{"compound": "AlAsS4", "space_group": "I-4, no. 82", "method": "DFT (r2SCAN)", "effective hole mass mh* along the direction of largest mass [m_0]": 1.88, "energy separation between the highest and second-highest valence bands at the VBM k-point [eV]": 0.59, "minimum CB to CB+1 separation ΔE_min around the CBM [eV]": 1.86, "minimum splitting between the top two valence bands near the VBM [eV]": 0.24, "limited conduction-band density-of-states mass md from r²SCAN [m_0]": 0.66}
{"compound": "TlNi2S3", "space_group": "R-3m", "system": "gap: HSE06, wavelength: 589, thickness: 500", "method": "r2SCAN+rVV10 with independent particles and HSE06's gap", "spread in the absorption edge across light polarizations [eV]": 0.00, "optical absorption coefficient α at 589 nm [per μm]": 48.06, "theoretical maximum solar cell efficiency for a film 500 nm thick [%]": 29.7, "ion-clamped dielectric constant within the independent-particle approximation (IPA)": 14.28}
{"compound": "RbScF4", "space_group": "P4/mmm", "method": "DFT (r2SCAN)", "crystallographic density Dx [g/cm^3]": 3.17}
{"compound": "BaMgHgP", "space_group": "P4/nmm", "method": "r2SCAN+rVV10", "cell volume per atom [A^3/atom]": 27}
{"compound": "Hg(IO3)2", "space_group": "P21", "method": "DFT (r2SCAN)", "crystallographic density Dx [g/cm^3]": 6.29, "E_hull (compound itself excluded from the hull) [meV/atom]": 21, "cohesive energy [eV/atom]": 2.54}
{"compound": "Cs2Nb3Sn5I", "space_group": "P-6m2", "method": "DFT (r2SCAN)", "net transport spin polarization along the majority-spin direction [%]": 4, "smallest principal plasma frequency [eV]": 0.09, "largest principal plasma frequency [eV]": 3.91, "ρλ product [10⁻¹⁶ Ω m²]": 31.7, "resistivity times electron mean free path along the axis where the product is smallest [10⁻¹⁶ Ω m²]": 21.2, "root-mean-square band velocity at EF [10⁵ m/s]": 6.25}
{"compound": "La2Zn5Sn", "space_group": "Cmcm, no. 63", "method": "r2SCAN+rVV10", "net transport spin polarization along the majority-spin direction [%]": 0.0, "root-mean-square band velocity at EF [10⁵ m/s]": 3.50, "smallest principal plasma frequency [eV]": 2.01, "ρλ product [10⁻¹⁶ Ω m²]": 27.0, "resistivity times electron mean free path along the axis where the product is smallest [10⁻¹⁶ Ω m²]": 18.5, "ρ0λ along the worst transport axis [10⁻¹⁶ Ω m²]": 43.1}
{"compound": "IrP2", "space_group": "P21/c", "method": "DFT (r2SCAN)", "net magnetization [Bohr magnetons per atom]": 0.0}